Calculated properties

ordered Hf$_{0.75}$Zr$_{0.25}$C (No. 221) | r²SCAN | enthalpy of formation: -1.06 eV per atom
Ni$_{5}$SnAs$_{2}$ (No. 63) | r²SCAN | enthalpy of formation: -0.15 eV per atom
Pr$_{2}$Ni$_{2}$Cd (No. 127) | r²SCAN | enthalpy of formation: -0.30 eV per atom
Cu$_{5}$Zn$_{6}$V$_{6}$O$_{26}$ (No. 2) | r2SCAN+U | enthalpy of formation: -1.83 eV per atom
CsPtHg$_{3}$ (No. 221) | r²SCAN | enthalpy of formation: -0.35 eV per atom
Sm$_{2}$Ti$_{2}$O$_{7}$ (No. 227) | HSE | enthalpy of formation: -3.45 eV per atom
Al$_{4}$SnO$_{7}$ (No. 31) | r²SCAN | enthalpy of formation: -2.88 eV per atom
Ga2SiO4F2 (Pnma) | HSE | enthalpy of formation: -2.52 eV per atom